Calculated properties

[r2SCAN] rhombohedral Na₂NbSbO₆ (R-3): net magnetization = 0.0 μ_B/atom
[r2SCAN] tetragonal RbMnCoAs₂ (I-4m2): enthalpy of formation = -0.5 eV atom⁻¹
[G0W0 with the Bethe-Salpeter equation (from r2SCAN)] tetragonal BaPbTi₂O₆ (I4mm): lowest direct exciton energy (G0W0+BSE) = 3.35 eV, computed E_b of the optical-gap exciton = 0.45 eV
[r2SCAN+U] triclinic Cs₉K₃Mn₂W₄O₂₄ (P1): enthalpy of formation = -2.1 eV atom⁻¹
[r2SCAN+rVV10] K5As4 (C2/m): V/N = 31 A^3/atom
[r2SCAN] trigonal Ni₉Rh₃SnSb₈Te₇ (P3m1): net magnetization = 0.0 μ_B/atom
[r2SCAN] monoclinic HoCuO₂ (P2₁/c) (remark: 4f levels left out): computed bandgap = 1.8 eV
[RPBE] tetragonal Sc₁₀Zr₅Ru₁₀Ag₉Si (I4), (001) surface plane (remark: on the Ag4Si side of (001), next to Ag, Sc and Si): E_ads(dissociated H₂, adjacent fragments, RPBE) = 0.08 eV
[r2SCAN] orthorhombic Fe₃Al₂Si₄ (Cmcm), (131) surface plane, non-spin-polarized: surface energy per unit area = 2.1 J/m²
[r2SCAN] rhombohedral Co₁₁Ir₂ (R-3m): enthalpy of formation = 0.1 eV atom⁻¹
[r2SCAN] 2H-MoTe₂ (P6₃/mmc), neutral Te vacancy: vacancy-induced Δμ_tot = 0.00 μB
[B3LYP] Cu16PtSi7O24 (Pm) (remark: the magnetic order is undecided): net magnetization = 0.0 μ_B/atom